Calculated properties

We ran PBEsol on ramsdellite titanium(IV) oxide (at 5 GPa) (remark: without LO-TO splitting) and found that its highest-frequency Γ mode without LO–TO splitting is 875 1/cm. Experimentally, TiO2 (rutile, P42/mnm) at ambient pressure has a highest zone-centre phonon of 826 cm⁻¹ (single crystal, B2g mode).
We ran PBEsol on AgFeO4 (I-4, No. 82) and found that its single-crystal elastic constant C13 is 13.73 GPa, its single-crystal elastic constant C33 is 16.27 GPa, its single-crystal elastic constant C44 is 11.62 GPa, its largest atomic spin magnetic moment is 0.705 μB, its Poisson's ratio from the Hill-averaged bulk and shear moduli is 0.194 and its aggregate compressional wave velocity VP is 2.838 km/s.
We ran HSE06 on Y2NBi (P4/nmm, No. 129) and found that its volume per atom is 23.2 Å³/atom.
We ran HSE06 on Mg2NaKAs2 (P4mm, No. 99) and found that its volume per atom is 25.2 Å³/atom.
We ran N12 on Ga2InSb3 (P63mc, No. 186) and found that its K0 is 45 GPa.
When SrRbCsS2O8 (R3m, No. 160) is calculated with PBEsol, the volume per atom is 15.7 Å³/atom.
We ran MACE-MPA-0 (machine-learned potential) on Ni3Mg2As (R-3m, No. 166) and found that its GH is 53.46 GPa, its isotropic Young's modulus in the Voigt–Reuss–Hill (VRH) scheme is 138.3 GPa, its single-crystal elastic constant C11 is 180.2 GPa, its single-crystal elastic constant C12 is 67.99 GPa, its single-crystal elastic constant C13 is 70.62 GPa and its single-crystal elastic constant C33 is 235.3 GPa.
When SnAl3Co4 (P4/mmm, No. 123) is calculated with MACE-MPA-0 (machine-learned potential), the volume per atom is 12.4 Å³/atom.
We ran DD-r2SCANH on Al2InScN4 (P-4m2, No. 115) (at 5 GPa) and found that its calculated Eg^dir is 3.814 eV.
When Ca3AsIBr2 (P4/mmm, No. 123) is calculated with PBEsol+D3(BJ), the calculated Eg^dir is 1.357 eV.
We ran PBEsol on FePTe (P21/c) and found that its volume per atom is 16.1 Å³/atom.
We ran r²SCAN on CuIrMg4 (I422, No. 97) (at 10 GPa) (remark: without LO-TO splitting) and found that its highest-frequency Γ mode without LO–TO splitting is 353 1/cm.
We ran r²SCAN on GaAuSTe (Cc, No. 9) and found that its formation energy per atom is -0.39 eV per atom.
When gallium monoarsenide (GaAs) is calculated with r²SCAN, the GH is 47.65 GPa, the isotropic Young's modulus in the Voigt–Reuss–Hill (VRH) scheme is 117.3 GPa, the single-crystal elastic constant C11 is 118.0 GPa, the single-crystal elastic constant C12 is 49.85 GPa and the single-crystal elastic constant C44 is 59.68 GPa. In experiments on it, the shear modulus is 46.6 GPa, the Young's modulus is 119 GPa (single crystal), the C11 is 118.77 GPa (β-ZnS type, single crystal, 298 K), the C12 is 53.8 GPa (cubic, single crystal) and the C44 is 59.4 GPa (zinc blende, 300 K).
When InTi6Sb2 (P-62m, No. 189) is calculated with SevenNet-l3i5 (machine-learned potential) (remark: doubtful: it relaxed to a cell whose proportions differ from the given one's by over 8%), the GH is 19.28 GPa, the isotropic Young's modulus in the Voigt–Reuss–Hill (VRH) scheme is 54.76 GPa, the single-crystal elastic constant C11 is 136.7 GPa, the single-crystal elastic constant C12 is 123.1 GPa, the single-crystal elastic constant C13 is 100.7 GPa and the single-crystal elastic constant C33 is 120.0 GPa.
When ordered K0.75Rb0.25Cl (Cmmm, No. 65) is calculated with r²SCAN (remark: without LO-TO splitting), the highest-frequency Γ mode without LO–TO splitting is 155 1/cm.
We ran rSCAN on tantalum diboride (TaB2) (P63/mmc, No. 194) (remark: doubtful: it includes the strain energy of another functional's geometry) and found that its formation energy per atom is -0.71 eV per atom. In the lab, TaB2 (P6/mmm) shows a formation enthalpy of -209.2 kJ/mol (298 K).
When orthorhombic LaScO3 (Pnma) is calculated with r2SCAN+D3(BJ)-ATM, the low-frequency dielectric constant is 29.2. In the lab, it shows a static permittivity of 30 (298 K).
We ran PET-OMat-S (machine-learned potential) on SnGe4C (I-4m2) (remark: doubtful: the cell is unstable against strain in DFT) and found that its GH is 31.72 GPa, its isotropic Young's modulus in the Voigt–Reuss–Hill (VRH) scheme is 82.15 GPa, its single-crystal elastic constant C11 is 104.3 GPa, its single-crystal elastic constant C12 is 48.15 GPa, its single-crystal elastic constant C13 is 48.73 GPa and its single-crystal elastic constant C33 is 101.4 GPa.
We ran r²SCAN on Cu3Ti (P63/mmc, No. 194) and found that its bulk resistivity at room temperature is 44.6 μΩ-cm.
We ran HSE06 on In3RhPd5Gd3 (Imm2, No. 44) and found that its magnetic moment per atom is 1.82 μB per atom.
When Cd2MnSe3 (P63mc) (on the lattice of Cd2MnS3) is calculated with SOGGA, the magnetic moment per atom is 0.81 μB per atom.
When Al2Au2Se3S (Pm, No. 6) is calculated with rVV10, the K0 is 26 GPa.
When sodium lutetium sulfide (NaLuS2) (R-3m, No. 166) (-3% biaxial strain in the (0001) plane) is calculated with HSE06, the calculated Eg^dir is 4.006 eV.